Q: What does PBEsol on HSE06 geometries give for a magnesium–titanium defect pair (Mg_Zr–Ti_Zr) in monoclinic ZrO2 (charge -1, spin 1/2, about C1 symmetry, nucleus: O with 2 Zr at 2.01 to 2.04 Å and 1 Mg at 2.10 Å, 2.71 Å from the atom with the most spin) (remark: this charge is never the stable one)?
A: The isotropic ¹⁷O hyperfine constant A_iso is -6.37 MHz, the anisotropic part b of the ¹⁷O hyperfine interaction (A∥ = a_iso + 2b) is -14.0 MHz, the e²qQ/h for ¹⁷O is 1.44 MHz and the spin-up minus spin-down electron count in the atom's Voronoi cell is 0.091 electrons.

Q: What does HSE06 on r2SCAN geometries give for a Zn atom (bonded to 4 O; to 5 O without the defect; 3.42 Å from the defect) at interstitial H (charge -1; as a hydroxyl; nearest metals Zn at 2.3 Å, Zn at 2.5 Å, Zn at 2.8 Å, Zn at 3.0 Å and Zn at 3.4 Å) in amorphous Ga-Zn mixed oxide with a molar Ga-to-Zn ratio of 1:5 (remark: such values missed their lab check; a learned potential made the glass; metals trap two of the electrons, and in HSE06 such forms are almost never as stable as charge +1; includes a lasting rearrangement of the glass)?
A: The ⁶⁷Zn NMR quadrupolar coupling parameter C_Q is -20.8 MHz.

Task: estimate the HSE06//r2SCAN+rVV10 result for the removal of one surface atom as GeF4(g) on initially bare Si0.5Ge0.5(100), with buckled dimers (p(2×2)), after adsorbing 13.1 F per nm² (1.23 nm² cell) (remark: not checked against measurements; a rebuilt layer, which a real surface needn't reach; an upper bound; one random arrangement of the alloy).
Answer: removal energy at the easiest site found, with any ligands taken from the surface 5.67 eV

Task: estimate the HSE06 on r2SCAN geometries result for an O atom (bonded to 3 Ga; 3.80 Å from the defect) at an O vacancy holding one H (charge +1; as H on metal; the missing O was bonded to 1 In and 2 Ga; nearest metals Ga at 1.8 Å, Ga at 1.9 Å, In at 2.4 Å, Ga at 3.2 Å and Ga at 3.5 Å) in amorphous 1:4:1 indium-gallium-zinc oxide (remark: such values missed their lab check; a learned potential made the glass).
Answer: ¹⁷O C_Q 5.96 MHz

Task: estimate the rev-vdW-DF2 result for an antiparallel bilayer of GaSe-type AlSe on SnS2 in AbC AccA stacking (sites lettered from the bottom, anions in capitals, strained to a common lattice) (remark: not checked against measurements).
Answer: valence band edge E_v relative to the vacuum above the top surface -6.005 eV and CBM vs. vacuum (top surface) -5.341 eV

Q: What does DD-PBE0 on HSE06 geometries give for an iron–zinc defect pair (Fe_Ga–Zn_Ga) in beta-Ga2O3 (C2/m) (charge +2, spin 3, on the Ga site with 4 O at a mean 1.84 Å and the Ga site with 6 O at a mean 2.00 Å, about C1 symmetry, nucleus: O with 3 Ga at 1.87 to 2.04 Å, 5.77 Å from the atom with the most spin) (remark: the ground state is unsure; the sign means little, as η is near 1)?
A: The e²qQ/h for ¹⁷O is 0.71 MHz.

Task: estimate the optB88-vdW//rev-vdW-DF2 result for the reaction CH3C(CH2)NH2* → CH3C(CH)NH2* + H* on Al/Cu-terminated θ-CuAl2(101) (remark: not checked against measurements).
Answer: reaction energy relative to isolated adsorbed species, without coadsorbate interactions -0.04 eV

Q: What does r2SCAN give for P-4m2 Si3Ge with 7.5×10²⁰ Zn atoms/cm³ occupying 6.25% of the Ge positions (ordered alloy supercell, periodic charge-neutral doping, pristine r2SCAN lattice constants, SOC not included) (remark: not checked against measurements)?
A: The energy of the conduction-band valley on the Γ→Z line at 0.33 of its length relative to the CB minimum, undoped host is 0.189 eV and the shift on doping of the conduction valley located 0.33 of the way from Γ to Z relative to the conduction band minimum is -0.020 eV.